InGaZnO₄ in the amorphous state, Ga atom (bonded to 4 O; 3.22 Å from the defect) at interstitial H (charge -1; as H on metal; nearest metals Zn at 1.8 Å, In at 2.0 Å, Ga at 2.8 Å, Ga at 3.1 Å and In at 3.2 Å) by HSE06 on r2SCAN geometries (remark: such values missed their lab check; a learned potential made the glass; usually not the lowest form at this charge) => quadrupole coupling C_Q of ⁷¹Ga 19.3 MHz